Q: What does r²SCAN+U give for BaDy$_{2}$NiO$_{5}$ in Immm?
A: The Pugh's ductility index (B/G) is 1.91, the longitudinal wave velocity is 5.56 km/s, the speed of sound (transverse waves) is 3.09 km/s, the average elastic wave velocity v$_{m}$ is 3.44 km/s, the Debye temperature is 428 K and the minimum lattice thermal conductivity κ$_{min}$ is 1.1 W m⁻¹ K⁻¹.

Task: estimate the r²SCAN+rVV10 result for C$_{12}$H$_{17}$NO$_{3}$ in P$\bar{1}$.
Answer: average Bader charge of C 0.21 e, average Bader charge of H 0.08 e, average Bader charge of O -1.09 e and average Bader charge of N -0.59 e

Q: What does r²SCAN+rVV10 give for Y$_{8}$SnSb$_{5}$ in I$\bar{4}$?
A: The EFG V$_{zz}$ (Sn) is 5.46 ×10²¹ V/m² and the EFG asymmetry parameter η at the Sn site is 0.00.

Task: estimate the DFT (r2SCAN) result for TaMnRu$_{2}$ in Fm$\bar{3}$m.
Answer: ΔE$_{f}$ -0.40 eV per atom

Task: estimate the DFT (r2SCAN) result for ScMgPd2Al2 in P-3m1.
Answer: average QTAIM atomic volume of Sc 11.4 Å3, average QTAIM atomic volume of Mg 5.6 Å3, average QTAIM atomic volume of Pd 30.0 Å3 and average QTAIM atomic volume of Al 11.9 Å3

Q: What does hybrid DFT (HSE06) give for CsAc$_{2}$F$_{7}$ in Cmmm?
A: The theoretical band-gap energy is 7.64 eV.

Task: estimate the r²SCAN+rVV10 result for La$_{4}$SbS$_{3}$ in Pmmm.
Answer: antimony 5p band centre (filled states only, Fermi level at zero) -2.52 eV, n(S 3p) per atom summed over filled states 4.5 and sulfur 3p band centre (filled states only, Fermi level at zero) -4.53 eV

Q: What does r²SCAN+rVV10 give for RbMnPaS3 in Cmcm?
A: The Mn local moment is 3.61 μ_B and the Pa local moment is -0.86 μ_B.